{"compound": "(001)-oriented tetragonal rutile vanadium dioxide surface", "system": "5.7-Å-thick slab", "method": "PBE", "E_surf [J/m2]": 0.99}
{"compound": "(001)-oriented body-centered cubic niobium surface", "system": "8.2-Å-thick slab", "method": "PBE", "remark": "doubtful: it includes the strain energy of another functional's geometry", "E_surf [J/m2]": 2.34, "experiment": "Nb (Im-3m): mean surface energy = 2.1 J/m² (high temperature, printed temperature unit doubtful)"}
{"compound": "In2SbBi", "space_group": "P21/m", "system": "(010) surface, 9.7 Å film", "method": "PBE", "remark": "doubtful: it includes the strain energy of another functional's geometry", "E_surf [J/m2]": 0.37}
{"compound": "(100)-oriented Th2Ga surface", "space_group": "I4/mcm", "system": "11.2-Å-thick slab", "method": "PET-MAD-S 1.6 (machine-learned potential)", "E_surf [J/m2]": 1.51}
{"compound": "(001)-oriented FeB-type YNi surface", "system": "5.5-Å-thick slab", "method": "PBE", "E_surf [J/m2]": 1.20}
{"compound": "(001)-oriented W2MoSi6 surface", "space_group": "C222", "system": "6.6-Å-thick slab", "method": "PBE", "remark": "doubtful: it includes the strain energy of another functional's geometry", "E_surf [J/m2]": 2.10}
{"compound": "(10-10)-oriented ordered CsCl0.5Br0.5 surface", "space_group": "R-3m", "system": "7.4-Å-thick slab", "method": "PBE", "E_surf [J/m2]": 0.18}
{"compound": "(110)-oriented ordered K0.5Rb0.5Au surface", "space_group": "Fm-3m", "system": "8.7-Å-thick slab", "method": "PET-MAD-S 1.6 (machine-learned potential)", "E_surf [J/m2]": 0.24}
{"compound": "(110)-oriented CsCl-type cobalt aluminide surface", "system": "10.1-Å-thick slab", "method": "r2SCAN", "remark": "doubtful: it includes the strain energy of another functional's geometry", "E_surf [J/m2]": 2.47}
{"compound": "(010)-oriented ordered Ga0.5Al0.5N surface", "space_group": "Pmc2_1", "system": "10.9-Å-thick slab", "method": "PBE", "remark": "doubtful: it includes the strain energy of another functional's geometry", "E_surf [J/m2]": 1.67}
{"compound": "TaW", "space_group": "Cmmm", "system": "(010) surface, 11.4 Å film", "method": "EAM (force field)", "E_surf [J/m2]": 2.26}
{"compound": "LiInF4", "space_group": "Pbcn", "system": "(010) surface, 11.7 Å film", "method": "PBEsol+D3", "remark": "doubtful: it includes the strain energy of another functional's geometry", "E_surf [J/m2]": 0.80}
{"compound": "(11-20)-oriented wurtzite aluminum phosphide surface", "system": "5.8-Å-thick slab", "method": "r2SCAN", "E_surf [J/m2]": 1.01}
{"compound": "(10-11)-oriented AuAg2 surface", "space_group": "P-3m1", "system": "9.6-Å-thick slab", "method": "PBEsol", "E_surf [J/m2]": 1.22}
{"compound": "Si2GeSn", "space_group": "Cm", "system": "(010) surface, 5.1 Å film", "method": "PET-OMat-S (machine-learned potential)", "E_surf [J/m2]": 0.30}
{"compound": "IrCoSi2", "space_group": "P21", "system": "(001) surface, 9.2 Å film", "method": "PBE", "E_surf [J/m2]": 1.49}
{"compound": "ZrSi2", "space_group": "Cmcm", "system": "(001) surface, 3.7 Å film", "method": "LDA", "remark": "doubtful: it includes the strain energy of another functional's geometry", "E_surf [J/m2]": 1.84}
{"compound": "(110)-oriented CoAgAl2 surface", "space_group": "P4/mmm", "system": "4.0-Å-thick slab", "method": "LDA", "remark": "doubtful: it includes the strain energy of another functional's geometry", "E_surf [J/m2]": 1.95}
{"compound": "(101)-oriented NbNiSi surface", "space_group": "P4_2/mmc", "system": "9.9-Å-thick slab", "method": "MACE-MPA-0 (machine-learned potential)", "E_surf [J/m2]": 1.52}
{"compound": "Ti2ZnSi", "space_group": "Pmmm", "system": "(110) surface, 9.0 Å film", "method": "PBEsol", "E_surf [J/m2]": 2.03}
{"compound": "(110)-oriented lanthanum aluminum germanide surface", "space_group": "I4_1md", "system": "6.2-Å-thick slab", "method": "LDA", "remark": "doubtful: it includes the strain energy of another functional's geometry", "E_surf [J/m2]": 1.15}
{"compound": "(110)-oriented CsCl-type nickel monoaluminide surface", "system": "14.2-Å-thick slab", "method": "SevenNet-0 (machine-learned potential)", "E_surf [J/m2]": 1.07}
{"compound": "(100)-oriented ordered CdS0.8Se0.2 surface", "space_group": "Imm2", "system": "6.2-Å-thick slab", "method": "PBEsol", "E_surf [J/m2]": 0.44}
{"compound": "(001)-oriented Ni3Sn4 surface", "space_group": "C2/m", "system": "15.3-Å-thick slab", "method": "PW91", "remark": "doubtful: it includes the strain energy of another functional's geometry", "E_surf [J/m2]": 0.84}